DFT results

Calculations on CuAu-ordered Al0.5Ga0.5As (space group P-4m2, no. 115) with GW (G0W0@PBE) yield a theoretical band gap of 1.72 eV.
With LDA, we obtain for HfTiZr2O8 (space group P1, no. 1) a theoretical band gap of 2.96 eV.
With HSE03, we obtain for rock-salt CdS (space group Fm-3m, no. 225) a theoretical band gap of 1.01 eV. Experimentally, CdS (hexagonal (greenockite)) has a band gap of 2.42 eV (direct).
With PBE, we obtain for the (11-20) surface of PbSnSTe (space group R3m, no. 160) (4.4 Å slab) a theoretical band gap of 1.28 eV.
Calculations on ThRu3B2 (space group P6/mmm) with r2SCAN yield a theoretical band gap of 0.00 eV. When it is measured, the band gap is 0 eV (hP6 (CaCu5 type), a metal, no gap).
Calculations on a sheet of AgNO2 (space group Imm2) (5 layers) with LAK yield a theoretical band gap of 1.19 eV.
Calculations on a free-standing 2D crystal of portlandite (CaH2O2) (4 monolayers) with HSE06@PBE yield a theoretical band gap of 5.33 eV.
Calculations on InGaNSb (space group P3m1, no. 156) with vdW-DF-C09 yield a theoretical band gap of 0.00 eV.
With r2SCAN, we obtain for the (11-20) surface of ordered CdSe0.5Te0.5 (space group P3m1, no. 156) (8.9 Å slab) a theoretical band gap of 1.92 eV.
With PBEsol, we obtain for chalcopyrite AgAlSe2 (space group I-42d, no. 122) a theoretical band gap of 1.06 eV. As measured, it has a band gap of 2.55 eV (chalcopyrite).
With PBEsol, we obtain for the (11-20) surface of HgZnSe2 (space group P3m1) (6.2 Å film) a theoretical band gap of 1.50 eV.
Calculations on a (11-20) film of ZnSiPAs (about 8 Å thick (on the ordered crystal's own axes), with Bi for the outermost As) with PBE (remark: doubtful: the gap is so narrow that the bands may be crossed or inverted) yield a theoretical band gap of 0.08 eV.